Formula & Symmetry & Case & Functional & Remark & Result \\
\hline
monoclinic O2Zr & P21/c, no. 14 & Hf atom occupying a Zr lattice site complexed with an O vacancy, charge +2, on the O site with 3 Zr at 2.05 to 2.16 Å, atom: O with 3 Zr at 2.10 to 2.42 Å and 1 Hf at 2.13 Å, 2.1 Å from the defect & r²SCAN & - & QTAIM atomic charge of O in the ground state -1.38 e; Bader charge difference Δq of O (defective minus pristine crystal) -0.02 e \\
hexagonal La2O3 & P-3m1, no. 164 & N atom occupying an O lattice site complexed with a Zr atom occupying a La lattice site, charge -2, on the O site with 6 La at 2.73 Å, atom: O with 3 La at 2.40 to 2.56 Å and 1 Zr at 2.41 Å, 2.4 Å from the defect & r²SCAN & - & QTAIM atomic charge of O in the ground state -1.40 e; Bader charge difference Δq of O (defective minus pristine crystal) -0.04 e \\
hydroxylated monoclinic HfO2(001), with 7.6 bridging OH per nm² & - & O atom (bonded to N, and to Hf of the surface) of intact adsorbed N2O, coverage 0.95 per nm² & r2SCAN on r2SCAN+rVV10 geometries & less sure, as electrons probably drifted into a level that the hole pulls down & O Bader charge (core-hole state, incl. hole charge) -0.24 e; gain in QTAIM electron population of the adsorbate due to the core hole (exaggerates the charge transfer) 0.15 \\
amorphous SiO2 with 2.1 OSiMe3 and 2.1 OH per nm² & - & O atom (in O2; bonded to O, and to C of the surface) of reacted O2 (turned into CH3O2 (with CH3 from the slab, on Si)), coverage 0.69 per nm² & r2SCAN on r2SCAN+rVV10 geometries & one small patch, and a learned potential made the glass; the surface is metastable, as it has a lower form; other products may be lower & atoms-in-molecules (AIM) charge on O in the ground state -0.62 e \\
hydroxylated anatase TiO2(001), with 4.7 terminal OH per nm² & - & surface O atom (bonded to Ti; accepting an H bond from N, accepting 2 H bonds from O; 0.2 Å below the adsorbate-free surface's top heavy atom) beside reacted HNMe2 (turned into C2H8N (with H from the slab, with no bond to the surface)), coverage 0.78 per nm² & r2SCAN on r2SCAN+rVV10 geometries & the real surface's full reconstruction is left out; other products may be lower & atoms-in-molecules (AIM) charge on O in the ground state -1.11 e; O Bader charge (core-hole state, incl. hole charge) -0.69 e \\
β-Ga2O3 & - & Hg atom occupying a Ga lattice site, charge state -1, at the Ga site coordinated by 6 O at 1.94–2.07 Å & r²SCAN & - & ⟨q_Bader⟩ over 3 O atoms at 2.2 Å from the defect centre -1.24 e; QTAIM charge of a single O atom 2.3 Å away from the defect centre -1.27 e; ⟨q_Bader⟩ over 2 O atoms at 2.4 Å from the defect centre -1.28 e; QTAIM charge of a single O atom 3.1 Å away from the defect centre -1.29 e; ⟨q_Bader⟩ over 2 Ga atoms at 3.1 Å from the defect centre 2.00 e; ⟨q_Bader⟩ over 2 Ga atoms at 3.2 Å from the defect centre 1.90 e \\
bare α-Al2O3 (0001) substrate & - & surface O atom (bonded to 2 Al, and to Si of the adsorbate; 0.2 Å above the adsorbate-free surface's top heavy atom; one of 2 alike) beside the adsorbed product of the step SiCl3* → SiCl2* + Cl* (earlier: Si2Cl6 dissociates at its bond to SiCl3; SiCl3 = trichlorosilyl), adsorbed at a surface density of 0.73 × 10¹⁴ per cm² & r2SCAN on r2SCAN+rVV10 geometries & the product may have lower forms & atoms-in-molecules (AIM) charge on O in the ground state -1.65 e; O Bader charge (core-hole state, incl. hole charge) -0.96 e; max–min spread in initial-state O 1s chemical shifts among like atoms 0.21 eV \\
ordered Hf0.5Zr0.5O2 & Pc, no. 7 & Al atom occupying a Zr lattice site complexed with a La atom occupying a Zr lattice site, -2 charge state, polar o-phase, Hf and Zr ordered on alternate (001) planes & r²SCAN & - & Bader charge on a single O atom at 2.9 Å from the defect centre, the higher of 2 distinct values there -1.33 e; QTAIM charge of a single O atom 3.4 Å away from the defect centre -1.31 e; Bader charge on a single O atom at 3.5 Å from the defect centre, the lower of 2 distinct values there -1.45 e; Bader charge on a single O atom at 3.5 Å from the defect centre, the higher of 2 distinct values there -1.29 e; QTAIM charge of a single O atom 3.8 Å away from the defect centre -1.32 e; ⟨q_Bader⟩ over 2 O atoms at 4.0 Å from the defect centre -1.34 e \\